CaAg$_{2}$S$_{2}$ (space group P$\bar{3}$m1), Zn-for-Ag substitution, substitution level 1/18
functional: DFT-r2SCAN
substitution energy E$_{sub}$: 0.41 eV

Ca$_{2}$RhAgN (space group P4/mmm), Sr-for-Ca substitution, substitution level 1/12
functional: DFT-PBEsol
substitution energy E$_{sub}$: 0.29 eV

OsClBr$_{3}$ (space group Cc), Fe-for-Os substitution, substitution level 1/6
functional: r2SCAN+rVV10
substitution energy E$_{sub}$: -1.98 eV

Ti$_{3}$V$_{2}$CN$_{4}$ (space group I4mm), neutral Ti vacancy defect (site 3 of 3), 50-site supercell
functional: MGGAC
density of states within about 0.4 eV of the Fermi energy: 0.481 states/eV per atom

LaCuO$_{3}$ (space group Ama2), Hf-for-La substitution, substitution level 1/6
functional: DFT-PBEsol
remark: doubtful
substitution energy E$_{sub}$: -0.54 eV

Al$_{3}$B$_{2}$N$_{5}$ (space group R3m), neutral N vacancy defect (site 5 of 5), 40-site supercell, all Δμ = 0 relative to the elemental phases
functional: DFT-HSE06
remark: doubtful: it includes the strain energy of another functional's geometry
ΔE$_{f}$: 5.46 eV

In$_{5}$GaS$_{8}$ (space group I$\bar{4}$)
functional: DFT (LDA)
density of states within about 0.4 eV of the Fermi energy: 0.251 states/eV per atom

Cd4Se3Te (space group Pm), As substituting for Se (site 3 of 3), 1 in 12
functional: DFT (LDA)
theoretical energy separation between the highest filled and lowest empty states: 0.000 eV